When tetragonal Cd₄MgS₄Te [I4̄m2, No. 119] is calculated with r2SCAN, the calculated Eg is 1.11 eV.

We ran LDA on triclinic As₄S₃O [P1, No. 1] (+3% equibiaxial strain in (001)) and found that its elastic strain energy is 9.399 meV per atom and its average in-plane stress (σxx + σyy)/2 (tensile > 0) is 2.382 GPa.

When TaNbMo2C2 [P3m1] is calculated with PBEsol+DMFT, the max. long-lived d moment (PM state) is 0.047 μ_B, the largest equal-time local magnetic moment of any d shell is 1.749 μ_B and the mass enhancement m*/m is 1.074.

We ran PBEsol on trigonal Mg₂HgZn₃S₆ (magnesium mercury zinc sulfide) [P3m1, No. 156] and found that its elastic stiffness coefficient c13 is 44.41 GPa, its elastic stiffness coefficient c33 is 117.6 GPa, its elastic stiffness coefficient c44 is 18.87 GPa, its Poisson's ratio (Voigt–Reuss–Hill average) is 0.345, its longitudinal acoustic velocity (polycrystalline average) is 4.839 km/s and its aggregate shear-wave velocity VS is 2.353 km/s.

We ran PBEsol+SOC on cubic intermetallic TiIrCoAl [F4̄3m, No. 216] and found that its total magnetic moment per atom is 0.25 μB/atom.

We ran LDA on tetragonal Ti₃MoSi₂ (titanium molybdenum silicide) [P4/mmm, No. 123] and found that its density of states N(E) averaged over approximately EF ± 0.2 eV is 0.728 states/eV per atom.

When rhombohedral intermetallic BaPdCuGa [R3m, No. 160] is calculated with r2SCAN, the ΔHf is -0.48 eV atom⁻¹.

When SrAgPt2Sn [I-4m2] (on the lattice of SrMgPt2Sn) is calculated with PBEsol, the phonon contribution to the basal-plane electrical resistivity at room temperature is 18.71 μΩ·cm, the c-axis electron-phonon resistivity at room temperature is 20.93 μΩ·cm, the λ is 0.448 and the average distance an electron travels between collisions at room temperature is 7.450 nm.

We ran HSE06 on B19 TiPd (sheared by +3.38% between the [001] and [100] axes) and found that its calculated Eg is 0.00 eV.

We ran LDA on monoclinic BeCuGaS₃ (beryllium copper gallium sulfide) [Cm, No. 8] and found that its calculated minimum vertical band gap is 1.113 eV.

When tetragonal La₂Rh₂AlSi (lanthanum rhodium aluminum silicide) [P4mm, No. 99] is calculated with HISS, the elastic stiffness coefficient c33 is 63.53 GPa, the elastic stiffness coefficient c44 is 33.44 GPa, the Poisson's ratio (Voigt–Reuss–Hill average) is 0.221, the longitudinal acoustic velocity (polycrystalline average) is 4.359 km/s, the aggregate shear-wave velocity VS is 2.607 km/s and the Debye temperature (elastic) is 306.3 K.

We ran PBEsol on monoclinic CaV₂O₆ (calcium vanadium oxide) [C2/m, No. 12] (ε_[001] = +0.5%, uniaxial) and found that its softest optical mode frequency at q = 0 (negative if unstable) is 80.80 cm-1, its mean high-frequency relative permittivity is 3.823 and its static refractive index n(0) averaged over directions is 1.955.

We ran PBEsol on hexagonal SrHSI [P6₃mc, No. 186] and found that its static dielectric constant ε0 is 7.2.

We ran HSE06 on AlInGa4P4Sb2 [P1] and found that its mean interatomic distance between aluminum and its 4 nearest neighbouring atoms is 2.467 angstrom.

When orthorhombic Zr₂AuB₂ (zirconium gold boride) [Cmmm, No. 65] (lattice fixed to that of Ti₂AuB₂) is calculated with HISS, the calculated Eg is 0.00 eV.

We ran DD-RSH-CAM+SOC on cubic Mg₆GeO₈ [Fm3̄m, No. 225] and found that its calculated Eg is 8.41 eV.

When Ir3Rh [Pm-3m] is calculated with PBEsol, the resistivity ρ at 300 K is 4.9 μΩ·cm.

When tetragonal Sr₅SSe₄ [I4/mmm, No. 139] (under 1 GPa) is calculated with HSE06, the calculated Eg is 3.07 eV.

When tetragonal intermetallic W₃Al₄ [I4/mmm, No. 139] is calculated with SevenNet-0 (machine-learned potential), the ΔHf is -0.16 eV atom⁻¹.

When cubic BeZn₃Se₄ (beryllium zinc selenide) [P4̄3m, No. 215] is calculated with r²SCAN+D4, the mean high-frequency relative permittivity is 6.171, the static refractive index n(0) averaged over directions is 2.484 and the Δn (ne − no) is 0.000.

When trigonal VTa₃CN₃ [P3m1, No. 156] (lattice fixed to that of VW₃CN₃) is calculated with HSE06, the density of states N(E) averaged over approximately EF ± 0.2 eV is 0.261 states/eV per atom.

When trigonal MgZn₇O₈ (magnesium zinc oxide) [P3m1, No. 156] is calculated with r²SCAN+D4, the mean high-frequency relative permittivity is 4.052 and the static refractive index n(0) averaged over directions is 2.013.

We ran LDA on tetragonal Zn₂Mg₃Te₅ (zinc magnesium telluride) [I4̄m2, No. 119] and found that its ΔHf is -0.64 eV atom⁻¹.

When cubic Ga₄P₃N [Pm3̄m, No. 221] is calculated with RPA@r²SCAN (remark: doubtful: the cell and its end members may not have kept one structure), the excess enthalpy over a mechanical mixture of Fm3̄m GaN and Fm3̄m GaP is 268.0 meV per atom.